{"formula": "YSc2AlC", "sg": "P4/mmm", "case": "(1 0 1) slab, a half layer of YSc termination above ScAlC", "xc": "r2SCAN", "surface energy σ [J/m^2]": 1.8}